Simulation summary

formula, symmetry, case, method, "energy of H on one atom less that at its best other site, in the RPA [eV]", "energy of CO on one atom less that at its best other site, in the RPA [eV]"
CsCl-type MgPd, -, "(110) surface plane, sites: 2", the study of adsorption in the RPA (on RPBE's orbitals and structures), 0.09, -0.08
intermetallic Li4MgPd4Cu, Cmmm, "(010) surface plane, sites: 2", the study of adsorption in the RPA (on RPBE's orbitals and structures), -0.21, 0.12